At the r²SCAN level, the Ag2CdSiS4(100) surface in I-42m, #121 (8.3 Å slab) shows an EA of 5.47 eV.